Sn3C2Ge (space group Imm2) was studied in PET-OMat-S (machine-learned potential), where its minimum optical phonon frequency ω_min at the Γ point (imaginary modes negative) equals 70.54 cm⁻¹.
rutile-type ZrO2 (space group P42/mnm) (-1% biaxial strain in the (001) plane) was studied in GGA-PBEsol, where its minimum optical phonon frequency ω_min at the Γ point (imaginary modes negative) equals 93.76 cm⁻¹, its average electronic part of the relative permittivity equals 5.168, its direction-averaged n(0) equals 2.273 and its refractive index difference ne − no equals 0.137. In the lab, unstrained ZrO2 (baddeleyite, P21/c) shows a size of the birefringence of 0.07 (greatest minus least index). In the lab, unstrained ZrO2 (phase not stated) shows an electronic permittivity of 4.8 (refractive index squared) and a refractive index of 2.1585 (single crystal, at 589.3 nm).
Hf6TaSi7 (space group C2/m) was studied in PET-OMat-S (machine-learned potential), where its minimum optical phonon frequency ω_min at the Γ point (imaginary modes negative) equals 59.55 cm⁻¹.
TaWC (space group P3m1) was studied in PET-OMat-S (machine-learned potential), where its minimum optical phonon frequency ω_min at the Γ point (imaginary modes negative) equals 117.5 cm⁻¹.